Calculated properties

formula	space group	method	net magnetization [μB per atom]
tetragonal ordered ZrNbSi2SbSe0.5S0.5	P4mm	DFT (r2SCAN)	0.00
tetragonal Ac2AlVO6	I4/mmm	hybrid DFT (HSE06)	0.00
hexagonal MgHfS2	P6_3/mmc	DFT (r2SCAN)	0.00
orthorhombic Ru2Ge3	Pbcn	DFT (r2SCAN)	0.00
SrAgTe2	P4/nmm	DFT (r2SCAN)	0.00
orthorhombic TiTaMo4	Cmmm	DFT (r2SCAN)	0.00
BaZnAl4Si2	P4/mmm	DFT (r2SCAN)	0.00
triclinic Mg6Sn7O20	P-1	DFT (r2SCAN)	0.00